| crystal | system | functional | remark | quadrupole coupling C_Q of ¹⁷O [MHz] |
|---|---|---|---|---|
| non-crystalline InGaZnO4 | O atom (bonded to 1 In, 2 Ga and 1 Zn; 3.01 Å from the defect) at an O vacancy holding one H (charge -1; as H on metal; the missing O was bonded to 1 In and 3 Zn; nearest metals In at 1.4 Å, Zn at 2.2 Å, Zn at 2.4 Å, Zn at 3.0 Å and In at 3.2 Å) | LAK on r2SCAN geometries | such values missed their lab check; a learned potential made the glass; metals trap two of the electrons, and in HSE06 such forms are almost never as stable as charge +1; includes a lasting rearrangement of the glass | -1.38 |